Calculated properties

formula, symmetry, system, functional, remark, result
fluorite-type PtAl2, Fm-3m, "As substituting for Pt, 1 in 16", r²SCAN+SOC, -, "near-Fermi-level density of states (DOS, window half-width ≈ 0.4 eV) 0.350 states/eV per atom"
GeAsSe, C2/m, "sheet, 5 layers", r²SCAN+D3(BJ), -, E_vac − E_VBM 4.96 eV
Ir₂B₃ (101̄0) surface, P6₃/mmc, t_film = 10.7 Å, LDA, -, "near-Fermi-level density of states (DOS, window half-width ≈ 0.2 eV) 0.258 states/eV per atom"
V5Mo3, P4/mmm, "(110) surface, 6.4 Å film", HISS, -, computed band gap E_g 0.00 eV
TaNb2MoCo8, Cm, "neutral Co vacancy (site 3 of 4), 36-atom cell", PBEsol, doubtful: two programs disagree under PBEsol, net μ_spin per cell 0.000 μB
VCo₂Si₃, R3m, "Fe on the Co site (next to 5 Si and 3 V), 1 out of 8", PBEsol, -, substitutional energy 0.46 eV
CuSeO₄ (cupric selenate), P1̄, "H on the O site (site 2 of 4), 1 out of 24", r2SCAN, -, lattice parameter a 4.819 Å; b-axis lattice constant 5.123 Å; lattice constant c 7.448 Å; volumetric strain based on volume per atom 0.102 %
Pd₂AgSn₄, C2/m, -, PET-OMAD-S (machine-learned potential), -, volume 21.6 A^3/atom
Sc₄BBrCl₄, C2/m, -, r2SCAN, -, lattice parameter a 16.09 Å; b-axis lattice constant 3.610 Å; lattice constant c 7.614 Å; mass density 3.189 g/cm³; avg. NN distance r_NN 2.485 Å; lattice parameter β (conventional cell) 103.9 deg
In₂GaAl₂P₃Sb₂, C2, -, HSE06, -, "E_mix (ref. In₃Al₂P₃Sb₂ and Ga₃Al₂P₃Sb₂, both Imm2) 1.196 meV per atom"
MnCoGa₂, P4/mmm, "neutral Ga vacancy, supercell size: 32 atoms", BEEF-vdW, -, "near-Fermi-level density of states (DOS, window half-width ≈ 0.4 eV) 0.610 states/eV per atom; spin polarisation in the vicinity of the Fermi level -19.85 %; maximum site-projected spin moment 2.573 μB"
W₂Mo₃Se₁₀, -, "P on the Se site (site 2 of 5) in a sheet, 1 out of 20", TASK, doubtful: the result may have an error that comes from the set-up or the analysis, maximum site-projected spin moment 0.208 μB
TiP2S6, R3, -, r²SCAN+D3(BJ), -, directionally averaged hole effective mass (harmonic mean) 1.218 mₑ
Sm₂MnNiO₆, P2₁/c, "neutral Ni on the Mn site, supercell size: 40 atoms", PBEsol, -, computed energy of the lowest unoccupied state relative to the highest occupied state 0.000 eV
Ba₂Pt₄GeSb₃, P4̄m2, -, r2SCAN, -, lattice parameter a 4.717 Å; lattice constant c 10.55 Å; mass density 10.56 g/cm³; avg. NN distance r_NN 2.847 Å; mean separation ⟨d⟩ between barium and its 18 closest neighbors 3.608 Å
Mg₃RhCu₂, -, "(110) surface slab, approximately 9 Å thick", PBEsol, -, WF 4.01 eV
HfPd₅In₄ (101) surface, P4/mmm, t_film = 9.7 Å, PBEsol, -, surface formation energy 1.50 J/m2
MoVS₃Se, P3m1, "W on the vanadium site (next to 6 S), 1 out of 6", SCAN+rVV10, -, "near-Fermi-level density of states (DOS, window half-width ≈ 0.4 eV) 0.155 states/eV per atom; spin polarisation in the vicinity of the Fermi level -37.25 %; maximum site-projected spin moment 1.075 μB"
BaTeSe2, P4mm, "Y substituting for Ba, 1 in 8", PBEsol, -, substitutional energy 0.90 eV
Zr₃AgZn₂, P4/mmm, "neutral Zr vacancy (8-fold site), supercell size: 24 atoms", BEEF-vdW, -, "near-Fermi-level density of states (DOS, window half-width ≈ 0.4 eV) 0.909 states/eV per atom"
Cs₂TiF₆ (cesium hexafluorotitanate(IV)), Fm3̄m, "(110) face, t_film = 12.7 Å", optB88-vdW, -, CBM depth below vacuum 3.44 eV
Ga₂Mg₃Bi₃, Fmmm, -, r2SCAN, -, mean separation ⟨d⟩ between magnesium and its 12 closest neighbors 3.287 Å
InAl₄P₂As₃ (010) surface, Cm, t_film = 4.0 Å, HISS, doubtful: it includes the strain energy of another functional's geometry, surface formation energy 0.70 J/m2
Co₄PdAl₅ (110) surface, P4/mmm, t_film = 6.0 Å, HISS, doubtful, WF 4.64 eV